Simulation summary

## the reaction Zr(CH3)Cp2* → Zr(CH3)(Cp)* + (Cp)* on Al-terminated D023-ZrAl3(110)
rev-vdW-DF2 results
remark: the barrier may be far too high, as the path may not begin at the reactant's lowest pose
Zr-C distance in the transition state (breaking bond): 3.48 Å
magnitude of the transition state's imaginary frequency (rigid slab): 16 cm-1
net Bader charge on the adsorbate in the transition state: -0.80 e
zero-point correction to the forward barrier: -0.08 eV